Calculated properties

With r2SCAN+rVV10, we obtain for a (001)-oriented monoclinic Ba$_{2}$SnTe$_{2}$S$_{2}$ surface in P2$_{1}$/m, no. 11 (outermost layer Ba, subsurface Te) a direction-averaged surface stress (tensile positive) of 0.0 N/m.
With r2SCAN, we obtain for a (110)-oriented tetragonal La$_{2}$MgNi$_{2}$ surface in P4/mbm, no. 127 (outermost layer a half-occupied layer of Mg, subsurface La) a direction-averaged surface stress (tensile positive) of 0.7 N/m.
With r2SCAN, we obtain for a (100)-oriented tetragonal Ti$_{2}$CrRh surface in P4/mmm, no. 123 (outermost layer a half-occupied layer of Ti, subsurface CrRh) a direction-averaged surface stress (tensile positive) of 2.6 N/m.
With r2SCAN, we obtain for a (01-11)-oriented trigonal ordered AgIn$_{0.5}$Ga$_{0.5}$O$_{2}$ surface in P-3m1, no. 164 (outermost layer a half-occupied layer of Ga, subsurface O) a direction-averaged surface stress (tensile positive) of -0.2 N/m.
With r2SCAN+rVV10, we obtain for a (001)-oriented orthorhombic SeO$_{2}$ surface in P2$_{1}$2$_{1}$2$_{1}$, no. 19 (outermost layer O, subsurface Se) a direction-averaged surface stress (tensile positive) of -0.3 N/m.
Calculations on a (100)-oriented tetragonal Y$_{4}$SnTe$_{3}$ surface in I4/mmm, no. 139 (outermost layer Y$_{4}$SnTe$_{3}$, subsurface Y$_{4}$SnTe$_{3}$) with r2SCAN+rVV10 yield a direction-averaged surface stress (tensile positive) of 1.3 N/m.
Calculations on a (101)-oriented tetragonal BaCr$_{2}$As$_{2}$ surface in I4/mmm, no. 139 (outermost layer As, subsurface Cr) with r2SCAN yield a direction-averaged surface stress (tensile positive) of 0.1 N/m.
With r2SCAN+rVV10, we obtain for a (20-1)-oriented monoclinic Ba$_{3}$Cd$_{2}$As$_{4}$ surface in C2/m, no. 12 (outermost layer a half-occupied layer of Ba, subsurface As) a direction-averaged surface stress (tensile positive) of 0.5 N/m.
With r2SCAN, we obtain for a (0001)-oriented rhombohedral Pd$_{6}$Te surface in R-3m, no. 166 (outermost layer a half-occupied layer of Te, subsurface Pd) a direction-averaged surface stress (tensile positive) of 2.0 N/m.
With r2SCAN, we obtain for a (001)-oriented tetragonal HfRh$_{4}$Zn$_{2}$Si surface in P4/mmm, no. 123 (outermost layer a half-occupied layer of ZnSi, subsurface 2 Rh) a direction-averaged surface stress (tensile positive) of 1.3 N/m.
Calculations on the (10-11) surface of Rb3Sb2Br9 in P-3m1 (ending in half a plane of Br over RbBr) with r2SCAN+rVV10 yield a direction-averaged surface stress (tensile positive) of 0.1 N/m.
With r2SCAN, we obtain for the (100) surface of ScAu in Pm-3m (ending in half a plane of Au over Sc) a direction-averaged surface stress (tensile positive) of 1.0 N/m.
Calculations on a (110)-oriented cubic TiMnIrGe surface in F-43m, no. 216 (outermost layer TiMnIrGe, subsurface TiMnIrGe) with r2SCAN yield a direction-averaged surface stress (tensile positive) of 3.7 N/m.
With r2SCAN, we obtain for the (001) surface of LaPtSi2 in Cmcm (ending in LaPtSi2 over LaPtSi2) a direction-averaged surface stress (tensile positive) of 2.0 N/m.
With r2SCAN, we obtain for a (100)-oriented orthorhombic La$_{3}$Ni$_{4}$Si$_{4}$ surface in Immm, no. 71 (outermost layer La$_{3}$Ni$_{4}$Si$_{4}$, subsurface La$_{3}$Ni$_{4}$Si$_{4}$) a direction-averaged surface stress (tensile positive) of 1.2 N/m.
Calculations on a (001)-oriented orthorhombic Pr$_{2}$Tl surface in Pmmn, no. 59 (outermost layer Tl, subsurface Pr) with r2SCAN yield a direction-averaged surface stress (tensile positive) of 1.1 N/m.